Calculated properties

With r²SCAN, we obtain for Zn4Pt3MgSr2 in P-4m2 (remark: metallic, and in good metals electrons carry most of the heat) a Pugh's ductility index (B/G) of 3.42, a longitudinal sound velocity of 3.61 km s⁻¹, a shear-wave speed cs of 1.66 km s⁻¹, an average speed of sound of 1.87 km s⁻¹, a characteristic Debye temperature Θ of 205 K and a minimum lattice thermal conductivity κ_min of 0.52 W/m-K.
Calculations on IrTlCs2Br6 in Fm-3m with r²SCAN+rVV10 yield an electric field gradient (EFG) Vzz at cesium nuclei of 0.00 ×10²¹ V/m², an electric field gradient (EFG) Vzz at thallium nuclei of 0.00 ×10²¹ V/m², an electric field gradient (EFG) Vzz at iridium nuclei of 0.00 ×10²¹ V/m², an electric field gradient (EFG) Vzz at bromine nuclei of 41.7 ×10²¹ V/m², an electric field gradient asymmetry η at the bromine nucleus of 0.00 and a size of the Br NMR quadrupolar coupling CQ of 311 MHz.
With r²SCAN, we obtain for mu-phase Fe6Ta7 a magnitude of the Fe spin magnetic moment with spin-orbit coupling of 2.29 μ_B.
Calculations on Ga3Ru2Ca in Cmcm with r²SCAN yield a mean atoms-in-molecules (AIM) basin volume for Ca of 14.8 Å^3, a mean atoms-in-molecules (AIM) basin volume for Ru of 21.0 Å^3 and a mean atoms-in-molecules (AIM) basin volume for Ga of 17.1 Å^3.
With r²SCAN+U+rVV10, we obtain for VAgK2Cl6 in C2/m an E_above_hull of 22 meV/atom and a theoretical density of 2.93 g/cc.
With r²SCAN+rVV10, we obtain for Y4CI5 in C2/m a CIE L* of 54, an a* of 6, a CIELAB b* (+ yellow, − blue) of 9 and a metric chroma C*ab of 11.
Calculations on SrZrO3 in Imma with r²SCAN yield an average net Bader charge per Sr atom of 1.62 e, an average net Bader charge per Zr atom of 2.65 e and an average net Bader charge per O atom of -1.42 e.
Calculations on Cu2Bi2YO4Se2 in I4/mmm with r²SCAN yield an Im ε_inter at ħω = 3 eV of 3.6 and an Im ε_inter at ħω = 5 eV of 5.7.